Crystal, Symmetry, Functional, Remark, Result
Ag(111)/1L WSe₂ contact, -, r2SCAN+rVV10 with HSE06 band edges, "this method failed a lab check: a barrier's change between two contacts, against spectra", n-type Schottky barrier 0.518 eV; p-type Schottky barrier 1.23 eV
ScB3, Pmma, DFT (r2SCAN), -, E_f -0.62 eV atom⁻¹
Sn₂HgHf₉, P4/mmm, DFT (r2SCAN), -, calculated energy gap 0.00 eV
tetragonal La₂BiO₂(101) grown on cubic BaO(100), -, r2SCAN+rVV10, -, smallest cross-interface atomic separation 2.33 angstrom; interface dipole potential 1.48 eV